HSE06@PBE gives tetragonal ordered Hf0.75Zr0.25O2 [P-4m2] (-3% biaxial strain in the (110) plane, other dimensions held) a computed energy gap of 6.13 eV. LDA+SOC predicts that Nb [Im-3m] (+3.6% shear strain between [110] and [001]) has an electronic DOS in a window of about ±0.2 eV centered on the Fermi energy of 1.579 states/eV per atom and an avg. Fermi velocity vF of 5.400 10⁵ m/s.